Task: estimate the r2SCAN+rVV10 result for the reaction Mo(NtBu)2(NMe2)2 → Mo(NtBu)(NMe2)2* + NtBu* (Mo(NtBu)2(NMe2)2 = bis(tert-butylimido)bis(dimethylamido)molybdenum) on bare Ru(0001) (1.57 nm² cell) (remark: other bonds change too).
Answer: dTS(Mo–N) of the bond cleaved in the reaction 2.94 Å and lower bound on the imaginary frequency along the reaction coordinate at the transition state 85 1/cm